Calculated properties

[SOGGA] Au3Cu (Pm-3m) (remark: doubtful): near-Fermi-level density of states (DOS, window half-width ≈ 0.2 eV) = 0.310 states/eV per atom
[PBEsol] trigonal intermetallic Ti₂RuAl₃ (P3m1): near-Fermi-level density of states (DOS, window half-width ≈ 0.2 eV) = 0.951 states/eV per atom, intraband plasma frequency ωp (isotropic average) = 3.673 eV, ħω_p,ab = 4.218 eV, ħω_p,c = 2.212 eV, directionally averaged resistivity–mean free path product = 11.56 10⁻¹⁶ Ω m², resistivity–mean free path product in the basal plane = 9.687 10⁻¹⁶ Ω m²